Calculated properties

Crystal & Functional & Remark & Result \\
\hline
interstitial H in amorphous In-Sn-Zn-O with an In:Sn:Zn atomic ratio of 4:1:1 & HSE06 (relaxed in HSE06) & a learned potential made the glass; the activation energy is too high, to judge by measurements on In-Ga-Zn oxides & standard deviation over samples of the long-range migration barrier from the deepest site (charge +1) 0.14 eV \\
interstitial H in amorphous In-Al-Zn-O with an In:Al:Zn atomic ratio of 3:1:2 & HSE06 (relaxed in HSE06) & a learned potential made the glass; the activation energy is too high, to judge by measurements on In-Ga-Zn oxides & standard deviation over samples of the long-range migration barrier from the deepest site (charge +1) 0.15 eV \\
O-site vacancy in amorphous quaternary In–Ga–Zn–O, In:Ga:Zn = 10:1:1 & HSE06 & a learned potential made the glass; not checked against measurements & standard deviation over samples of the long-range migration barrier from the deepest site (charge +2) 0.23 eV \\